Calculated properties

With r2SCAN+SOC + Boltzmann transport with a constant mean free path, we obtain for intermetallic Al5Mo [R-3c] (r²SCAN geometry) (remark: not checked against measurements) a [ρ(B) − ρ(0)]/ρ(0) (orbital, B ⊥ J, mean of three axes, Bλ = 100 T nm) of 1.8 %, a [ρ(B) − ρ(0)]/ρ(0) (orbital, B ⊥ J, mean of three axes, Bλ = 1000 T nm) of 33 %, a relative resistivity change from orbital motion in a longitudinal magnetic field, averaged over three axes at Bℓ = 100 T nm of 0.85 % and a relative resistivity change from orbital motion in a longitudinal magnetic field, averaged over three axes at Bℓ = 1000 T nm of 19 %.
Calculations on intermetallic BaAg [Pnma] (r²SCAN geometry, b < c < a setting) with r2SCAN + Boltzmann transport with a constant mean free path (remark: not checked against measurements) yield a [ρ(B) − ρ(0)]/ρ(0) (orbital, B ⊥ J, mean of three axes, Bλ = 100 T nm) of 2.8 %, a [ρ(B) − ρ(0)]/ρ(0) (orbital, B ⊥ J, mean of three axes, Bλ = 1000 T nm) of 84 %, a relative resistivity change from orbital motion in a longitudinal magnetic field, averaged over three axes at Bℓ = 100 T nm of 1.7 % and a relative resistivity change from orbital motion in a longitudinal magnetic field, averaged over three axes at Bℓ = 1000 T nm of 33 %.
Calculations on h-ZrRuP [P-62m] (r²SCAN geometry) with HSE06 + Boltzmann transport with a constant mean free path (remark: not checked against measurements) yield a [ρ(B) − ρ(0)]/ρ(0) (orbital, B ⊥ J, mean of three axes, Bλ = 100 T nm) of 1.6 %, a [ρ(B) − ρ(0)]/ρ(0) (orbital, B ⊥ J, mean of three axes, Bλ = 1000 T nm) of 32 %, a relative resistivity change from orbital motion in a longitudinal magnetic field, averaged over three axes at Bℓ = 100 T nm of 0.72 % and a relative resistivity change from orbital motion in a longitudinal magnetic field, averaged over three axes at Bℓ = 1000 T nm of 15 %.
Calculations on TaZn2 [P63/mmc] (r2SCAN structure) with LAK + Boltzmann transport with a constant mean free path (remark: not checked against measurements) yield a [ρ(B) − ρ(0)]/ρ(0) (orbital, B ⊥ J, mean of three axes, Bλ = 100 T nm) of 1.3 %, a [ρ(B) − ρ(0)]/ρ(0) (orbital, B ⊥ J, mean of three axes, Bλ = 1000 T nm) of 51 %, a relative resistivity change from orbital motion in a longitudinal magnetic field, averaged over three axes at Bℓ = 100 T nm of 0.54 % and a relative resistivity change from orbital motion in a longitudinal magnetic field, averaged over three axes at Bℓ = 1000 T nm of 12 %.
Calculations on intermetallic SrPd5 [P6/mmm] (r²SCAN geometry) with HSE06 + Boltzmann transport with a constant mean free path (remark: not checked against measurements) yield a [ρ(B) − ρ(0)]/ρ(0) (orbital, B ⊥ J, mean of three axes, Bλ = 100 T nm) of 2.3 %, a [ρ(B) − ρ(0)]/ρ(0) (orbital, B ⊥ J, mean of three axes, Bλ = 1000 T nm) of 44 %, a relative resistivity change from orbital motion in a longitudinal magnetic field, averaged over three axes at Bℓ = 100 T nm of 1.3 % and a relative resistivity change from orbital motion in a longitudinal magnetic field, averaged over three axes at Bℓ = 1000 T nm of 17 %.
With HSE06 + Boltzmann transport with a constant mean free path, we obtain for intermetallic YAgPb [P-62m] (r²SCAN geometry) (remark: not checked against measurements) a [ρ(B) − ρ(0)]/ρ(0) (orbital, B ⊥ J, mean of three axes, Bλ = 100 T nm) of 4.4 %, a [ρ(B) − ρ(0)]/ρ(0) (orbital, B ⊥ J, mean of three axes, Bλ = 1000 T nm) of 130 %, a relative resistivity change from orbital motion in a longitudinal magnetic field, averaged over three axes at Bℓ = 100 T nm of 1.2 % and a relative resistivity change from orbital motion in a longitudinal magnetic field, averaged over three axes at Bℓ = 1000 T nm of 19 %.
With r2SCAN + Boltzmann transport with a constant mean free path, we obtain for Ti2Sn3 [Cmce] (r2SCAN structure, axes a < c < b) (remark: not checked against measurements) a [ρ(B) − ρ(0)]/ρ(0) (orbital, B ⊥ J, mean of three axes, Bλ = 100 T nm) of 3.3 %, a [ρ(B) − ρ(0)]/ρ(0) (orbital, B ⊥ J, mean of three axes, Bλ = 1000 T nm) of 83 %, a relative resistivity change from orbital motion in a longitudinal magnetic field, averaged over three axes at Bℓ = 100 T nm of 1.8 % and a relative resistivity change from orbital motion in a longitudinal magnetic field, averaged over three axes at Bℓ = 1000 T nm of 32 %.
Calculations on intermetallic ZrTi2Ni9 [R-3m] (r²SCAN geometry) with r2SCAN+SOC + Boltzmann transport with a constant mean free path (remark: not checked against measurements) yield a [ρ(B) − ρ(0)]/ρ(0) (orbital, B ⊥ J, mean of three axes, Bλ = 100 T nm) of 1.1 %, a [ρ(B) − ρ(0)]/ρ(0) (orbital, B ⊥ J, mean of three axes, Bλ = 1000 T nm) of 42 %, a relative resistivity change from orbital motion in a longitudinal magnetic field, averaged over three axes at Bℓ = 100 T nm of 0.41 % and a relative resistivity change from orbital motion in a longitudinal magnetic field, averaged over three axes at Bℓ = 1000 T nm of 11 %.